First-principles data

Crystal, Space group, Functional, Result
AlLa₃O₆, "Cmc2₁, No. 36", r2SCAN+rVV10, ρ_calc 5.82 g cm⁻³; signed distance to the hull of all other phases (positive above) 44 meV/atom; cohesive energy (E_coh) 7.03 eV per atom
melilite-type Eu₂MnO₇Si₂, -, r2SCAN, calculated direct band gap 0.14 eV